According to r2SCAN meta-GGA, Dy4Ir7Ge6 (Im-3m) has an electrical resistivity at 300 K of 42.9 μΩ·cm. According to Boltzmann equation in r²SCAN+U+rVV10, with Ir's mass set to 117, FeIrBr6 (C2) (temperature: 300, mass of: Ir, mass: 117.0) (remark: without scattering by spins) has a κl,avg (300 K, BTE, r2SCAN+U, mass of one element modified) of 2.91 W/(m K), a largest principal value of the r2SCAN+U BTE lattice thermal conductivity tensor at 300 K after mass substitution on one element of 4.01 W/(m K), a lattice thermal conductivity along the least conductive direction at 300 K (BTE, r2SCAN+U, atomic mass of one element modified) of 0.84 W/(m K), a κL,max/κL,min at 300 K with the mass of one element modified (r²SCAN+U, BTE) of 4.78, an average isotopically pure lattice thermal conductivity at 300 K (BTE, r2SCAN+U, atomic mass of one element modified) of 2.93 W/(m K) and an a-axis phonon thermal conductivity κph at T = 300 K (Boltzmann transport, r2SCAN with Hubbard U, one element's mass artificially changed) of 4.01 W/(m K). At the r2SCAN meta-GGA level, a Cd2GeSiP4(103) slab (I-4) (remark: may be polar) shows a surface energy σ of 0.87 J m-2. According to r2SCAN meta-GGA, a Zr3SnC(100) slab (Pm-3m) has a surface energy σ of 1.33 J m-2. According to DD-r²SCANH with spin-orbit coupling, double perovskite strontium yttrium niobate has a bandgap difference (lowest direct − fundamental, DD-r2SCANH) of 0.04 eV. At the HSE06, with a core hole and no reference level, tristrontium aluminate (I4/mmm) shows a site-averaged oxygen 1s XPS binding energy by the HSE06 core-hole method of 527.40 eV. At the r²SCAN+rVV10 level, the (104) surface of Nb6MoRu (I4/mmm) shows a work function φ of 3.83 eV. At the HSE06 hybrid DFT level, MgSnN2 (Pna21) shows a maximum directional lattice thermal conductivity κ_lat at T = 300 K (BTE with HSE06 force constants) of 48.94 W/(m K). According to r2SCAN meta-GGA, AgCu2AsTe4 (I-4) (temperature: 300) (remark: without scattering by electrons; metallic, and in good metals electrons carry most of the heat; the lattice part leaves out scattering by electrons, so may be too high) has a r2SCAN Boltzmann-transport lattice thermal conductivity κl along the best-conducting direction at 300 K of 2.43 W/(m K), a direction-averaged phonon thermal conductivity of the isotopically pure crystal at 300 K from the Boltzmann transport equation with r2SCAN of 2.30 W/(m K), a r2SCAN phonon thermal conductivity in the a direction at 300 K from Boltzmann transport theory of 2.43 W/(m K), a BTE-calculated b-direction phonon thermal conductivity κph at 300 K in r2SCAN of 2.43 W/(m K) and a lattice thermal conductivity κL in the c direction at 300 K from the phonon BTE with the r2SCAN functional of 2.01 W/(m K). At the r²SCAN+rVV10 level, the (112) surface of Cu3GeSe4 (I-42m) shows a surface energy σ of 0.63 J m-2. At the r2SCAN meta-GGA level, NiPtF6 (R-3) (remark: without scattering by spins) shows a r2SCAN phonon thermal conductivity in the a direction at 300 K from Boltzmann transport theory of 10.66 W/(m K), a BTE-calculated b-direction phonon thermal conductivity κph at 300 K in r2SCAN of 10.66 W/(m K), a lattice thermal conductivity κL in the c direction at 300 K from the phonon BTE with the r2SCAN functional of 14.86 W/(m K), a direction-averaged phonon thermal conductivity of the isotopically pure crystal at 300 K from the Boltzmann transport equation with r2SCAN of 12.11 W/(m K) and a r2SCAN Boltzmann-transport lattice thermal conductivity κl along the best-conducting direction at 300 K of 14.86 W/(m K). According to r²SCAN+U, Zn3Ni4Sb2O12 (C2/c) has a calculated energy band gap of 1.07 eV. As measured, Ru2Si3 (Pbcn) has a band gap of 0.7 eV (orthorhombic, bulk sample, from intrinsic conduction, high-temperature resistivity) and a band gap of 1.08 eV (orthorhombic, single crystal, from intrinsic conduction, high-temperature resistivity). At the HSE06 hybrid DFT level, orthorhombic diruthenium trisilicide shows a calculated min. direct gap of 1.09 eV and a calculated band gap with SOC of 1.08 eV. According to HSE06 hybrid DFT, LiSiBO4 (I-4) has a net magnetic moment μ of 0.00 μB per atom. At the strained cells' stresses (r²SCAN) level, cubic zinc thioindate (temperature: 900, bands: hse06, carriers: holes, doping: 19) shows an AMSET input longitudinal modulus of 123 GPa. According to G0W0 with spin-orbit coupling, Li2SrSnO4 (I-42m) has a calculated energy band gap of 5.39 eV.